| Crystal | Symmetry | System | Functional | Remark | Result |
|---|---|---|---|---|---|
| gas-phase dissociation SiCl(NH2)3⁻ (in loosely held pieces) → SiCl(NH2)2 + NH2⁻ | - | - | ωB97M-V//ωB97X-D3(BJ) | not checked against measurements; the ion is at best metastable | dissociation energy at 0 K 3.23 eV |
| H2S adsorbed on bare TiN(100) | - | coverage 0.86 per nm², intact | vdW-DF2 | - | shortest bond from adsorbate S to surface Ti 2.82 Å |
| polar orthorhombic (Pca21) Hf0.5Zr0.5O2 with Ca on 3.12% of the cation sites and compensating vacancies on 1.56% of the O sites | - | (001) film at +2% biaxial strain, one quasi-random Zr16Hf15CaO63 cell, uniform polarization reversal with the polar and spacer layers swapping roles | PBEsol | not checked against measurements | switching barrier 14.7 meV per formula unit; energy of the reversed state relative to the start, with the dopants left in place 9.9 meV per formula unit; spontaneous polarization (half the charge switched along c) 43.1 μC/cm² |
| freestanding (001)-oriented tetragonal HfO$_2$ (P42/nmc) thin film with a thickness of 6 cation layers | - | 4 adsorbed H$_2$O per face per 25 Å² surface unit cell, indices based on a 3.6 × 3.6 × 5.2 Å unit cell | r2SCAN+rVV10 | not checked against measurements; the film left that phase as it relaxed, and what it became depends on the search | excess stress per face along the cell's 5.04 Å edge (positive if tensile) -1.53 N/m; excess stress per face perpendicular to the cell's 5.04 Å edge (positive if tensile) 0.61 N/m; magnitude of the shear excess stress per face along the cell's 5.04 Å edge 0.26 N/m |
| c-elemental silicon | - | $\mathrm{Au_{Si}}$–$\mathrm{C_{i}}$ complex, charge -2, spin 1/2, about Cs symmetry, nucleus: Si with 1 C at 1.81 Å and 3 Si at 2.34 to 2.42 Å, 1.81 Å from the atom with the most spin | DD-PBE0 on HSE06 geometries | another electronic state than HSE06's | net spin on the atom (in its Voronoi cell) 0.004 electrons |
| gaseous SiCl3(StBu)⁺ | - | doublet, cation of: (tert-butanethiolato)trichlorosilane | ωB97X-D3(BJ) | - | Si-Cl distance (center to ligand) 1.990 Å; Si-S distance 2.227 Å; smallest Cl-Si-Cl angle 113 degrees; largest Cl-Si-Cl angle 114 degrees; smallest Cl-Si-S angle 101 degrees; largest Cl-Si-S angle 109 degrees |
| interstitial Al in amorphous GeO$_2$ | - | charge q = +2, E$_F$ − E$_{VBM}$ = E$_g$/2, mean of the per-cell minimum-energy sites | HSE06 on r2SCAN geometries | not checked against measurements; a learned potential made the glass | solution energy (against a free Al atom) -6.38 eV |
| amorphous InGaZnO4 (cooled at 3 K/ps) | - | In atom (bonded to 5 O; 3.17 Å from the defect) at interstitial H (charge -1; as a hydroxyl; nearest metals Ga at 2.3 Å, Ga at 2.5 Å, In at 2.7 Å, In at 2.9 Å and Ga at 2.9 Å) | HSE06 on r2SCAN geometries | such values missed their lab check, which had only other elements; a learned potential made the glass; it may ionize in a larger cell; metals trap two of the electrons, and in HSE06 such forms are almost never as stable as charge +1; includes a lasting rearrangement of the glass | quadrupole coupling C_Q of ¹¹⁵In 350 MHz |
| the reaction Al(C2H5)F2* → AlF2* + C2H5* on Al-terminated Al3Ti(110) | - | - | optB88-vdW//rev-vdW-DF2 | the same calculation in rev-vdW-DF2 missed its lab check; the top lies below the separated reactants or products | activation barrier from the adsorbed reactant 0.53 eV; energy of the transition state relative to the gas-phase reactant -1.42 eV |
| Cu(100) with Si in a quarter of its top layer | - | - | PBEsol | the added element's arrangement is assumed | work function 4.64 eV |
| isolated neutral S–Ru atom pair | - | lowest state found, impact parameter b = 0, vs. E$_{cm}$ | scalar-relativistic LDA | not checked against measurements | distance of closest approach (at 1 eV) 1.536 Å; distance of closest approach (at 3 eV) 1.491 Å; distance of closest approach (at 10 eV) 1.382 Å; distance of closest approach (at 30 eV) 1.220 Å; distance of closest approach (at 100 eV) 0.995 Å; distance of closest approach (at 300 eV) 0.781 Å |
| clean Co(0001) | - | reaction Ru(EtCp)2 → C14H17Ru* + H* (by C-H scission; Ru(EtCp)2 = bis(ethylcyclopentadienyl)ruthenium) at a full inhibitor layer of butanal (bound by butanal → C4H7O* + ½ H2; 6.1 per nm²), less one molecule per cell,, surface cell area 1.47 nm², p = 10 Pa | transition-state theory on optB88-vdW//r2SCAN+rVV10 | not checked against measurements; the reference layer relaxed to a lower form; with estimated vibrations | Arrhenius activation energy of the reaction from the adsorbed state (250 °C) 1.51 eV; log10 of the rate constant of the reaction from the adsorbed state in s⁻¹ (250 °C) -1.5; log10 of the reverse rate constant in s⁻¹ (250 °C) 9.5; log10 of the reaction probability per collision (250 °C) -13.9 |
| gaseous Ru(EtCp)Me⁻ | - | doublet, anion of: (ethylcyclopentadienyl)(methyl)ruthenium | ωB97M-V//ωB97X-D3(BJ) | a ground state's spin is unsure | electronic energy of the quartet relative to the doublet 0.14 eV |
| yttrium-doped wurtzite AlN (8.33% of cation sites) | - | (0001) layer biaxially strained by +1%, one quasi-random Al$_{44}$Y$_4$N$_{48}$ structure, one polar domain | PBEsol | not checked against measurements | elastic constant C11 321 GPa; elastic constant C12 126 GPa; elastic constant C13 112 GPa; elastic constant C33 278 GPa; elastic constant C44 105 GPa |
| TaAl$_3$ (tantalum trialuminide) | I4/mmm | (100) surface, D022 structure, 15.3 Å slab, relaxed in the 1×1 cell, cut between atomic planes 1.92 Å apart, with Ta and Al outermost on both sides, for the Ta atom 1.93 Å below the outermost atom | r2SCAN | - | outward displacement from the bulk site 0.00 Å; lateral displacement from the bulk site 0.00 Å; Bader charge -1.45 e; shortest Ta-Al distance 2.704 Å |
| gas-phase dissociation GaH(NMe3) → GaH + NMe3 | - | - | ωB97M-V//ωB97X-D3(BJ) | not checked against measurements | bond dissociation energy at 0 K 0.57 eV |
| Si$_{0.5}$Ge$_{0.5}$(100)-(2×1):H (one H bonded to each dimer atom) | - | band of the umbrella of CH3 bonded to N (mixed with the antisymmetric deformation of CH3 bonded to N; 7 modes per cell) at the reacting site after the step Si-H* + Hf(NMe2)4 → Si-Hf(NMe2)3* + HNMe2, cell area 1.2 nm² | r2SCAN+rVV10 | not checked against measurements; this method's intensities are noisy on Si and Ge, and weak ones by twofold or more; one random arrangement of the alloy; the product may have lower forms | infrared intensity (per cell, field normal to the surface) 6.3 km/mol |
| gas-phase reaction Al(CH3CH(CH2)CH3)I2 → AlHI2 + CH3C(CH2)CH3 | - | - | r2SCAN+rVV10//PBE0-D3(BJ) | the same calculation in ωB97M-V missed its lab check on main-group barriers; the saddle lies below the separated products | activation enthalpy at 298 K (one step) 91.4 kJ/mol |
| O vacancy with added H near the amorphous SiO$_2$/amorphous InGaZnO$_4$ interface | - | within non-crystalline InGaZnO$_4$, 6.3 Å from interface no. 2 | r2SCAN | one site in one model; an unsure charge correction; a lower structure may be missing; the passivant doesn't stay bonded at the defect; not checked against measurements | binding energy (positive if bound) relative to a free H atom (Fermi level at the VBM of amorphous InGaZnO4) 4.49 eV; binding energy (positive if bound) relative to a free H atom (Fermi level at mid-gap of amorphous InGaZnO4) 3.74 eV; binding energy (positive if bound) relative to a free H atom (Fermi level at the CBM of amorphous InGaZnO4) 2.98 eV |
| Cl at the coincidence interface of Rh(111) with two sheets of graphene | - | solute density one per 0.81 nm², 13:16 coincidence cell, 13.9° rotation, graphene strained by -1.6% and -1.6% | rev-vdW-DF2 | not checked against measurements; an idealized interface, with no sites tried inside the graphene | segregation energy from a substitutional site in bulk Rh (negative if bound) (most stable site) -2.75 eV |
| SiBrI$_2$* → SiBrI* + I* on the Si/Ti-terminated C54-TiSi$_2$(131) surface (lattice parameters a < b < c) | - | - | harmonic transition-state theory on r2SCAN+rVV10//rev-vdW-DF2 | the same calculation in rev-vdW-DF2 missed its lab check on barriers; a bond is so stretched that an adsorbate may be little more than its pieces | log10 of the backward rate constant in s⁻¹ (300 °C, per site at unit coverages) 0.3 |
| alpha-aluminum(III) oxide | - | $\mathrm{Cu_{Al}}$ center, at the chemical-potential limit giving the lowest formation energy, Δμ(Cu) = -0.47 eV, Δμ(Al) = -6.62 eV (elemental references) | r2SCAN with HSE06 band edges | not checked against measurements | formation energy with Fermi level at valence band top (charge +2) -0.62 eV; formation energy with Fermi level at valence band top (charge +1) -0.04 eV; formation energy with Fermi level at valence band top (charge 0) 1.00 eV; formation energy with Fermi level at valence band top (charge -1) 4.21 eV; formation energy with Fermi level at valence band top (charge -2) 9.37 eV; formation energy with Fermi level in mid gap 0.16 eV |
| a-SiO$_2$ with a surface OH coverage of 4.1 per nm² | - | reaction O-H* + AlCl3 → O-AlCl2* + HCl, 1.45 nm² supercell | HSE06-D3(BJ)//r2SCAN+rVV10 | not checked against measurements; one patch of a glass that a learned potential made; the slab has a lower form | reaction energy (from the separated reactants to the adsorbed products) -1.17 eV; reaction energy (from the separated reactants to the separated products) -0.85 eV; desorption energy of the gaseous product 0.31 eV |
| a-Si$_3$N$_4$ with an areal density of 4.3 per nm² for NH$_2$ and 4.3 per nm² for NH | - | reaction [C5H9O2]* + MoCl5 → Cl* + [C5H9O2]MoCl4 at a full inhibitor layer of pivalic acid (bound by tBuCOOH + NH2* → C5H9O2* + NH3; 3.4 per nm²), less one molecule per cell,, 1.16 nm² supercell | HSE06-D3(BJ)//r2SCAN+rVV10 | not checked against measurements; its edge-sharing tetrahedra may be unusually reactive; one patch of a glass that a learned potential made; the slab has a lower form | reaction energy (from the separated reactants to the adsorbed products) -0.61 eV; reaction energy (from the separated reactants to the separated products) 0.04 eV |
| W (wolfram) | Im$\bar{3}$m | As substituting for W at the unstable stacking fault for 1/2[1$\bar{1}$1] slip on (110) | RPBE on r2SCAN geometries | not checked against measurements | segregation energy (on the site nearest the fault plane, negative if bound) -1.119 eV |
| IrCl3* + Al* → IrCl2* + AlCl* on Ir(111) | - | - | harmonic transition-state theory on r2SCAN+rVV10//rev-vdW-DF2 | the same calculation in rev-vdW-DF2 missed its lab check on barriers; a bond is so stretched that an adsorbate may be little more than its pieces | log10 of the backward rate constant in s⁻¹ (300 °C, per site at unit coverages) -0.2 |
| (0001) face of graphite | - | one impact of a neutral 48 eV Ar atom, incident perpendicular to a 0 K slab, targeted 0.1 Å from the middle of the widest opening between the top atoms, undeflected path passing 1.32 Å from one top C atom and 1.36 Å from another, depths positive below and negative above the uppermost host atom | r2SCAN molecular dynamics | one trajectory, not a mean | kinetic energy of the slab (at 0.9 fs) 0.00 eV; kinetic energy of the slab (at 5.1 fs) 0.00 eV; kinetic energy of the slab (at 9.5 fs) 0.05 eV; kinetic energy of the slab (at 14.2 fs) 1.40 eV; kinetic energy of the slab (at 16.4 fs) 3.70 eV; kinetic energy of the slab (at 22.6 fs) 13.53 eV |
| 4H-carborundum | - | $\mathrm{Fe_{i}}$ center, 4H polytype, +2 charge state, defect concentration 1×10²⁰ cm⁻³, free-carrier scattering neglected, directionally averaged | r2SCAN + T-matrix and Boltzmann transport | this method missed its lab check on dopants that give free carriers; the defect's scattering is probably a little low | reduction of the lattice thermal conductivity at 300 K 49 %; added thermal resistivity at 300 K 2.3 m K/kW |
| clean Ru(0001) | - | RuO4 adsorbed on a full inhibitor layer of (dimethylamino)trimethylsilane (bound by SiMe3(NMe2) → SiC5H14N* + ½ H2; 1.9 per nm²), less one molecule per cell,, 1.57 nm² supercell | r2SCAN+rVV10 | not checked against measurements | molecular adsorption energy (negative if bound) -4.32 eV |
| free-standing Hf$_{0.5}$Zr$_{0.5}$O$_2$ slab (parent phase: antipolar orthorhombic Pbca, orientation: (001), cation layers: 6) | - | indexing cell: 10.0 × 5.2 × 5.1 Å, cation order: alternating Hf/Zr planes, H$_2$O coverage: 2 per 53 Å² cell on each face | PBEsol on r2SCAN+rVV10 geometries | not checked against measurements | energy relative to the bulk monoclinic (P21/c) phase and free H2O at 0 K 164.6 meV per cation; energy of the crystal that it was cut from relative to the bulk monoclinic (P21/c) phase 41.1 meV per cation |
| amorphous In-Ga oxide (In:Ga = 1:1) | - | O atom (bonded to 1 In and 2 Ga; to 2 In and 2 Ga without the defect; 2.99 Å from the defect) at interstitial H (charge -1; as a hydroxyl; nearest metals Ga at 2.4 Å, Ga at 2.5 Å, Ga at 2.5 Å, Ga at 2.8 Å and In at 2.9 Å) | r2SCAN | not checked against measurements; a learned potential made the glass; it may ionize in a larger cell; metals trap two of the electrons, and in HSE06 such forms are almost never as stable as charge +1; includes a lasting rearrangement of the glass; without the cell's charged background, about 0.2 eV higher per unit of positive charge; with the core hole its sign may differ | initial-state O 1s binding-energy shift (relative to its element's mean in the defect-free film) -0.30 eV; initial-state O 1s binding-energy shift (relative to the same atom without the defect) -0.45 eV |
| 3R-MoS2 | R3m | interstitial W, with the pure elements as reservoirs | HSE06 | a lower state may be missing; a hybrid suits this metal reservoir poorly; not checked against measurements | formation energy with Fermi level in mid gap 4.17 eV; most stable charge with Fermi level in mid gap 1 e; formation energy with Fermi level at valence band top (charge +2) 2.89 eV; formation energy with Fermi level at valence band top (charge +1) 3.50 eV; formation energy with Fermi level at valence band top (charge 0) 4.51 eV |